Simulation summary

thermal atomic layer deposition of NiAl on the aluminum-terminated (100) surface of NiAl from Ni(TMEDA)Cl₂ followed by AlH(CH₃)₂ (doses: 10 Pa for 2 s then 100 Pa for 10 s, with 5 s purges, tmeda: tetramethylethylenediamine) was studied in a mean-field microkinetic model on r2SCAN+rVV10//rev-vdW-DF2 (worse than guessing on published processes) (remark: this model missed its lab check; growth from the precursor alone may be false; the precursor already loosens a ligand as it lands; the model has no sink for the precursor's carbon, so any that stays limits growth; the precursor may be bound too weakly, as this method favours another spin; saturation is unsure, as dense layers rebuild the surface; the cycles deposit an excess of the co-reactant's metal, with solid C favoured; the co-reactant alone keeps depositing its own metal; not yet steady), where its net growth per cycle of aluminum at a deposition temperature of 100 °C equals 3.0 atoms/nm² and its net growth per cycle of nickel at a deposition temperature of 100 °C equals 0.00 atoms/nm².
thermal ALD of RuAl on Al-terminated RuAl(100) from Ru(Me-amd)2(CO)2, then Al(C2H5)3 (doses: 10 Pa for 2 s then 100 Pa for 10 s, with 5 s purges, Me-amd: N,N'-dimethylacetamidinate) was studied in a mean-field microkinetic model on rev-vdW-DF2 (worse than guessing on published processes) (remark: this model missed its lab check; depends on steps whose barriers are unknown; growth from the precursor alone may be false; the precursor already loosens a ligand as it lands; the model has no sink for the precursor's carbon, so any that stays limits growth; the cycles deposit an excess of the co-reactant's metal, with solid Al2O3 favoured; the co-reactant alone keeps depositing its own metal), where its net growth per cycle of aluminum at a deposition temperature of 300 °C equals 60 atoms/nm².
thermal ALD of CuAl on Al/Cu-terminated η2-CuAl(001) (axes b < c < a) from [CuI]3, then Al(CH3CH(CH2)CH3)3 (doses: 10 Pa for 2 s then 100 Pa for 10 s, with 5 s purges) was studied in a mean-field microkinetic model on optB88-vdW//rev-vdW-DF2 (worse than guessing on published processes) (remark: this model missed its lab check; growth may be false or begin too cold, as the functionals may put it too far downhill; growth from the precursor alone may be false; unlimited, CVD-like growth from an endless supply of gas, off the film's composition, with solid C favoured; the co-reactant alone keeps depositing its own metal), where its net growth per cycle of aluminum at a deposition temperature of 300 °C equals 1.1e+06 atoms/nm², its net growth per cycle of copper at a deposition temperature of 300 °C equals 5300 atoms/nm², its net growth per cycle of aluminum at a deposition temperature of 400 °C equals 7.2e+06 atoms/nm² and its net growth per cycle of copper at a deposition temperature of 400 °C equals 22000 atoms/nm².
thermal ALD of CuAl2 on Al-terminated θ-CuAl2(001) from Cu(hfac)(vtms), then Al(CH3CH(CH2)CH3)3 (doses: 10 Pa for 2 s then 100 Pa for 10 s, with 5 s purges, hfac: hexafluoroacetylacetonate, vtms: vinyltrimethylsilane, SiC5H12) was studied in a mean-field microkinetic model on rev-vdW-DF2 (worse than guessing on published processes) (remark: this model missed its lab check; the model has no sink for the precursor's carbon, so any that stays limits growth; saturation is unsure, as dense layers rebuild the surface; no growth of CuAl2, with solid C favoured; that may be false, as this functional puts deposition too far uphill; the co-reactant alone keeps depositing its own metal), where its net growth per cycle of aluminum at a deposition temperature of 200 °C equals 0.00 atoms/nm² and its net growth per cycle of copper at a deposition temperature of 200 °C equals 0.00 atoms/nm².